1. Ga2BO3(BO3) (P1): r2SCAN meta-GGA formation energy -2.26 eV/atom